Calculations on YNi4Sn [F-43m] with DFT (r2SCAN) yield a number of electrons in occupied 5p states per Sn atom of 2.9 and a mean energy of the filled tin 5p states measured from the Fermi level of -3.96 eV.
Calculations on La2Ir2In [Immm] with DFT (r2SCAN) yield a number of electrons in occupied 5d states per La atom of 2.1, a mean energy of the filled lanthanum 5d states measured from the Fermi level of -2.55 eV, a number of electrons in occupied 4f states per La atom of 0.2, a mean energy of the filled lanthanum 4f states measured from the Fermi level of -1.94 eV, a number of electrons in occupied 5d states per Ir atom of 8.0 and a mean energy of the filled iridium 5d states measured from the Fermi level of -2.45 eV.
Calculations on La2PtCuAs2O2 [P-4m2] with DFT (r2SCAN) yield a number of electrons in occupied 2p states per O atom of 4.7 and a mean energy of the filled oxygen 2p states measured from the Fermi level of -3.94 eV.
Calculations on LaPt2Al [Pnma] with DFT (r2SCAN) yield a number of electrons in occupied 3p states per Al atom of 2.0 and a mean energy of the filled aluminum 3p states measured from the Fermi level of -3.72 eV.
With DFT (r2SCAN), we obtain for Fe5AlSi4 [P4/mmm] a number of electrons in occupied 3d states per Fe atom of 7.2, a mean energy of the filled iron 3d states measured from the Fermi level of -1.92 eV, a number of electrons in occupied 3p states per Al atom of 2.3, a mean energy of the filled aluminum 3p states measured from the Fermi level of -4.35 eV, a number of electrons in occupied 3p states per Si atom of 2.8 and a mean energy of the filled silicon 3p states measured from the Fermi level of -5.51 eV.
Calculations on LiPdCl4 [P-1] with r²SCAN+rVV10 yield a number of electrons in occupied 4d states per Pd atom of 8.4, a palladium 4d band centre (filled states only, valence band top at zero) of -3.21 eV, a number of electrons in occupied 3p states per Cl atom of 5.4 and a chlorine 3p band centre (filled states only, valence band top at zero) of -2.56 eV.
Calculations on AuI<sub>5</sub>K<sub>2</sub>O<sub>15</sub> [No. 36] with DFT (r2SCAN) yield a number of electrons in occupied 3p states per K atom of 6.0, a potassium 3p band centre (filled states only, valence band top at zero) of -10.89 eV, a number of electrons in occupied 5d states per Au atom of 8.8, a gold 5d band centre (filled states only, valence band top at zero) of -3.56 eV, a number of electrons in occupied 5p states per I atom of 2.2 and an iodine 5p band centre (filled states only, valence band top at zero) of -4.93 eV.
Calculations on AuBaScSeTe<sub>2</sub> [No. 63] with r²SCAN+rVV10 yield a number of electrons in occupied 5s states per Te atom of 1.8, a tellurium 5s band centre (filled states only, valence band top at zero) of -11.29 eV, a number of electrons in occupied 5p states per Te atom of 4.9, a tellurium 5p band centre (filled states only, valence band top at zero) of -2.75 eV, a number of electrons in occupied 4p states per Se atom of 5.0 and a selenium 4p band centre (filled states only, valence band top at zero) of -3.35 eV.
Calculations on Pd<sub>9</sub>Pt<sub>2</sub>Rh [No. 123] with DFT (r2SCAN) yield a number of electrons in occupied 4d states per Rh atom of 8.1, a mean energy of the filled rhodium 4d states measured from the Fermi level of -2.46 eV, a number of electrons in occupied 4d states per Pd atom of 9.2, a mean energy of the filled palladium 4d states measured from the Fermi level of -2.76 eV, a number of electrons in occupied 5d states per Pt atom of 9.0 and a mean energy of the filled platinum 5d states measured from the Fermi level of -2.93 eV.
With DFT (r2SCAN), we obtain for CdCuPr [No. 189] a number of electrons in occupied 5d states per Pr atom of 2.6, a mean energy of the filled praseodymium 5d states measured from the Fermi level of -1.83 eV, a number of electrons in occupied 3d states per Cu atom of 9.7, a mean energy of the filled copper 3d states measured from the Fermi level of -3.11 eV, a number of electrons in occupied 4d states per Cd atom of 9.9 and a mean energy of the filled cadmium 4d states measured from the Fermi level of -8.96 eV.
Calculations on AgCuInZr [No. 216] with DFT (r2SCAN) yield a number of electrons in occupied 5s states per In atom of 1.2, a mean energy of the filled indium 5s states measured from the Fermi level of -6.90 eV, a number of electrons in occupied 5p states per In atom of 2.8 and a mean energy of the filled indium 5p states measured from the Fermi level of -3.34 eV.
With DFT (r2SCAN), we obtain for YPt6Ga4 [P-6m2] a number of electrons in occupied 4d states per Y atom of 1.9, a mean energy of the filled yttrium 4d states measured from the Fermi level of -3.04 eV, a number of electrons in occupied 5d states per Pt atom of 9.0, a mean energy of the filled platinum 5d states measured from the Fermi level of -3.61 eV, a number of electrons in occupied 4s states per Ga atom of 1.2 and a mean energy of the filled gallium 4s states measured from the Fermi level of -7.48 eV.
Calculations on NiTi3Te6 [R-3] with DFT (r2SCAN) yield a number of electrons in occupied 5p states per Te atom of 4.4 and a mean energy of the filled tellurium 5p states measured from the Fermi level of -3.30 eV.
With r²SCAN+rVV10, we obtain for NbNiTe<sub>2</sub> [No. 14] a number of electrons in occupied 5p states per Te atom of 4.2 and a mean energy of the filled tellurium 5p states measured from the Fermi level of -3.57 eV.
With r²SCAN+U, we obtain for F<sub>6</sub>NiSn [No. 12] a number of electrons in occupied 3d states per Ni atom of 8.1, a nickel 3d band centre (filled states only, valence band top at zero) of -1.34 eV, a number of electrons in occupied 5s states per Sn atom of 0.5, a tin 5s band centre (filled states only, valence band top at zero) of -6.90 eV, a number of electrons in occupied 5p states per Sn atom of 0.6 and a tin 5p band centre (filled states only, valence band top at zero) of -4.24 eV.
With DFT (r2SCAN), we obtain for PtY<sub>2</sub> [No. 62] a number of electrons in occupied 4d states per Y atom of 2.0, a mean energy of the filled yttrium 4d states measured from the Fermi level of -1.94 eV, a number of electrons in occupied 5d states per Pt atom of 8.9 and a mean energy of the filled platinum 5d states measured from the Fermi level of -3.56 eV.